First-principles data

We ran r2SCAN-L on tetragonal Ag2SrBaTe2F2 in P4mm, #99 and found that its hole effective mass (harmonic mean over directions) is 0.569 m0.
When monoclinic scandium niobate (ScNbO4) in C2/m, #12 is calculated with LDA, the hole effective mass (harmonic mean over directions) is 5.974 m0.
When LaBiO2Te in I4mm is calculated with SCAN+rVV10, the hole effective mass (harmonic mean over directions) is 0.538 m0.
We ran PBEsol on Rb2LiIrCl6 in I4/m (remark: doubtful) and found that its hole effective mass (harmonic mean over directions) is 2.014 m0.
When rhombohedral CaSrAsI in R3m, #160 is calculated with PBEsol, the hole effective mass (harmonic mean over directions) is 0.557 m0, the shear modulus (VRH average) is 19.14 GPa, the Young's modulus (Voigt–Reuss–Hill average) is 47.73 GPa, the elastic stiffness c11 is 63.23 GPa and the elastic stiffness c12 is 18.72 GPa.
When rhombohedral TlHgAs3O6 in R3, #146 is calculated with r2SCAN+rVV10, the hole effective mass (harmonic mean over directions) is 1.366 m0.
We ran r2SCAN on FrScS2 in P63/mmc and found that its hole effective mass (harmonic mean over directions) is 0.644 m0.
We ran SCAN+rVV10 on tetragonal BaLi2Se2 in I4/mmm, #139 and found that its hole effective mass (harmonic mean over directions) is 0.640 m0.